Crystal & System & Theory & Remark & Forward activation barrier from the adsorbed reactant [eV] \\
\hline
breakup of surface-bound RhH(PF3)4 into adsorbed RhH(PF3)3 and PF3 fragments on the (111) face of rhodium already carrying 5.7 NH per square nanometer & 1.57 nm² cell & optB88-vdW//rev-vdW-DF2 & the same calculation in rev-vdW-DF2 missed its lab check on clean surfaces' barriers; an adsorbed state may be short-lived & 0.14 \\